Calculated properties

monoclinic gallium sesquioxide, Fe–Zr defect pair (FeGa–ZrGa), charge +1, spin 5/2, on the Ga site with 6 O at a mean 2.00 Å and the Ga site with 6 O at a mean 2.00 Å, about C1 symmetry, nucleus: Zr with 6 O at 2.01 to 2.17 Å, part of the defect, 3.13 Å from the atom with the most spin / r²SCAN on HSE06 geometries (remark: hardly checked against measurements for such a metal; the isotropic part lacks core polarization; in a test radical the isotropic part was over 25% off the all-electron value) / axial ⁹¹Zr hyperfine coupling b (A∥ = a + 2b) -0.23 MHz
fluorinated α-Al2O3(0001), with 15.3 F per nm², ligand transfer F* + Si(CH3)3(OCH3) → OCH3* + SiF(CH3)3, which hands OCH3 to a top Al atom (originally bonded to 3 O and 3 F), 1.37 nm² cell / rev-vdW-DF2//r²SCAN+rVV10 (remark: not checked against measurements) / adsorption energy before reaction (negative if bound) -0.35 eV / reaction energy (from the separated reactants to the separated products, in the surface's lowest form found) -0.38 eV
bond-breaking step HCOOH* → COOH* + hydrogen adatom on molybdenum (110) with a preadsorbed CO density of 10.7 nm⁻², 1.12 nm² of surface per periodic cell / harmonic transition-state theory on optB88-vdW//rev-vdW-DF2 (remark: the same calculation in rev-vdW-DF2 missed its lab check on clean surfaces' barriers; the barrier may be too high, as the path starts above the reactants' lowest state) / log10 of the forward rate constant in s⁻¹ (200 °C) 3.9 / log10 of the forward rate constant in s⁻¹ (300 °C) 5.5 / log10 of the forward rate constant in s⁻¹ (400 °C) 6.7 / log10 of the backward rate constant in s⁻¹ (300 °C, per site at unit coverages) 3.0
A-type lanthanum sesquioxide, Hf–vacancy defect pair (HfLa–VLa), charge +1, spin 1/2, about C1 symmetry, nucleus: O with 1 O at 1.33 Å and 5 La at 2.75 to 2.95 Å, 1.33 Å from the atom with the most spin / hybrid DFT (HSE06) (remark: a lower, rearranged state exists) / isotropic ¹⁷O hyperfine coupling a -33.7 MHz / axial ¹⁷O hyperfine coupling b (A∥ = a + 2b) -68.7 MHz / net spin on the atom (in its Voronoi cell) 0.388 electrons / net s spin on the atom (in its PAW sphere) 0.006 electrons / net p spin on the atom (in its PAW sphere) 0.318 electrons
ReF$_{6}$ + Si$_{2}$Cl$_{6}$ → Re(SiCl$_{3}$)F$_{5}$ + SiCl$_{3}$F (silylation, gas phase) / transition-state theory with Eckart tunneling on ωB97M-V//ωB97X-D3(BJ) (remark: not checked against measurements; strong spin-orbit coupling is left out) / log10 of the reaction probability per collision (100 °C, high-pressure limit) -38.8 / log10 of the reaction probability per collision (200 °C, high-pressure limit) -31.9 / log10 of the reaction probability per collision (300 °C, high-pressure limit) -27.3 / log10 of the reaction probability per collision (400 °C, high-pressure limit) -24.1
amorphous In-Ga-O with In:Ga = 3:1, O atom (bonded to 2 In and 1 Ga; 2.62 Å from the defect) at interstitial H (charge +1; as a hydroxyl; nearest metals Ga at 2.5 Å, In at 2.5 Å, Ga at 2.7 Å, In at 2.7 Å and Ga at 3.0 Å) / LAK on r²SCAN geometries (remark: such values missed their lab check; a learned potential made the glass; includes a lasting rearrangement of the glass) / quadrupole coupling C_Q of ¹⁷O 3.81 MHz
the gas-phase ligand exchange ScH2Cl + AlH3 → ScH3 + AlH2Cl / collision-limit rate theory on ωB97M-V//ωB97X-D3(BJ) (remark: not checked against measurements; no saddle was found, and the real rate may be far lower; the pair may be trapped as a complex) / log10 of an upper bound on the rate constant in cm³ molecule⁻¹ s⁻¹ (100 °C, high-pressure limit) -18.5 / log10 of an upper bound on the rate constant in cm³ molecule⁻¹ s⁻¹ (200 °C, high-pressure limit) -16.5 / log10 of an upper bound on the rate constant in cm³ molecule⁻¹ s⁻¹ (300 °C, high-pressure limit) -15.2 / log10 of an upper bound on the rate constant in cm³ molecule⁻¹ s⁻¹ (400 °C, high-pressure limit) -14.3
Mo$_{2}$C (molybdenum hemicarbide) (Pbcn), Ga dopant on a Mo site (GaMo), chemical potentials bounded by the elemental phases or spontaneous vacancy formation, competing compounds not considered / PBEsol on r²SCAN geometries (remark: not checked against measurements) / solution energy (Mo-rich, Ga from bulk Ga) 1.80 eV / solution energy (C-rich, Ga from bulk Ga) 1.49 eV
one V atom on free-standing monolayer GaSe with one Se vacancy in the upper face, where it lands from above / r²SCAN+rVV10 (remark: this method missed its lab check) / height above the sheet's mid-plane 2.71 Å
NiCl$_{2}$* + Zn* → NiCl* + ZnCl* step on the (111) surface of Ni / rev-vdW-DF2 (remark: this method puts whole depositions too far uphill) / reaction energy (each species adsorbed separately) 0.37 eV
amorphous mixed oxide of indium, gallium and zinc in the atomic proportions 5:1:6, Zn atom (neighbours O at 1.99, 2.06 and 2.07 Å; H at 1.64 Å; nearest metal In at 2.90 Å; 1.64 Å from the defect) at an O vacancy with one H 2.7 Å away (charge -1; as H on metal; the missing O was bonded to 1 In, 1 Ga and 1 Zn; the metals nearest to the vacant site are Ga at 1.6 Å, Zn at 1.7 Å, In at 2.3 Å, Zn at 3.2 Å and Zn at 3.7 Å) / DFT (r2SCAN) (remark: such values missed their lab check; a learned potential made the glass; it may ionize in a larger cell; metals trap two of the electrons, and in HSE06 such forms are almost never as stable as charge +1) / quadrupole coupling C_Q of ⁶⁷Zn -16.3 MHz / field-gradient asymmetry η 0.61
Zr in place of one Ru atom 0.3 Å below the Ru(10-11) surface / RPBE on rescaled rev-vdW-DF2 geometries (remark: the same calculation in rev-vdW-DF2 missed its lab check on pure metals) / substitution energy (Zr taken from solid Zr, Ru returned to solid Ru) -1.34 eV / segregation energy (from the like site 4.4 Å deep, negative if this site is favored) -0.95 eV